First-principles data

Zn2CdGa2GeO8 (space group No. 8)
functional: PET-MAD-S 1.6 (machine-learned potential)
volume: 11 Å³ per atom

14H-SiC (space group P3m1), at 2.5 GPa
functional: GGA-PBEsol
remark: doubtful: the k-points may have missed a band edge, or a crossing of bands
mean electron mass: 0.47 electron masses
observed: SiC (alpha, wurtzite, P63mc) at ambient pressure: electron mass 0.6 m_e (300 K)

In3Al2GaP3As3 (space group Cm), -3% uniaxial strain along [001], other dimensions held
functional: GGA-PBEsol
hole mass (harmonic mean over directions): 0.242 m_e
energy relative to the unstrained cell: 8.764 meV/atom
uniaxial stress, positive in tension: -3.891 GPa

CoPt2NiSi4 (space group Pm), -2% biaxial strain in the (010) plane
functional: r²SCAN
lattice constant a: 5.172 Å
lattice constant b: 3.543 Å
lattice constant c: 5.746 Å
density: 9.782 g/cm³
mean distance to the nearest neighbour: 2.310 Å
shortest distance from Pt to its first shell of neighbours: 2.413 Å

ordered KTa0.5Nb0.5O3 (space group No. 123)
functional: HSE06@PBE
calculated band gap: 3.6 eV
observed: KTa0.5Nb0.5O3 (alloy): band gap 3.6 eV

Cu2PbZrS4 (space group No. 6)
functional: GGA-PBEsol
mean distance from the S site to its first shell of neighbours: 2.420 Å

ordered Ge0.25Si0.75O2 (space group No. 143), at 1.5 GPa
functional: GGA-PBEsol
mean electron mass: 0.61 electron masses

VNbCSi (space group No. 160)
functional: DFT-LDA
density of states within about 0.2 eV of the Fermi level: 0.913 states/eV per atom
mean Fermi velocity: 3.447 10⁵ m/s